DFT results

At the TM level, Zr₃CuN (Cmcm) shows a density of states within about 0.4 eV of the Fermi level of 0.669 states/eV per atom.